First-principles data

[MACE-MPA-0 (machine-learned potential)] Ca5Ag4Zn (P4/mmm): VRH shear modulus G = 18.50 GPa, E_VRH = 46.41 GPa, stiffness matrix element C11 = 52.14 GPa, stiffness matrix element C12 = 20.90 GPa, stiffness matrix element C13 = 21.38 GPa, stiffness matrix element C33 = 51.78 GPa
[MACE-MPA-0 (machine-learned potential)] Cs3KAg2Sb2 (Pm, #6): VRH shear modulus G = 5.69 GPa, E_VRH = 15.15 GPa, Voigt-Reuss-Hill Poisson ratio ν_VRH = 0.332, v_L (polycrystal) = 2.245 km s⁻¹, polycrystalline transverse sound velocity = 1.127 km s⁻¹, elastic Debye temperature θ_D = 108.6 K